DFT results

## In3Ga8Al3 (Immm)
r2SCAN meta-GGA results
mean atomic volume: 19.6 A^3/atom

## Gd2Mn3Sb4S12 (P-1)
r2SCAN meta-GGA results
shear elastic modulus: 26.2 GPa
modulus of elasticity: 65.6 GPa
Poisson's ratio σ: 0.25
volumetric mass density: 4.87 g/cm3
K: 42.8 GPa
universal anisotropic index: 0.40